{"formula": "Bi3 S6 Y1", "sg": "P21/m", "xc": "r2SCAN+rVV10", "electron density of states mass [m_e]": 0.73, "effective density of conduction states at 300 K [per cm³]": 1.6e+19, "distance to the next conduction band [eV]": 0.45, "hole mass [m_e]": 1.1, "hole density of states mass [m_e]": 1.2, "effective density of valence states at 300 K [per cm³]": 3.4e+19}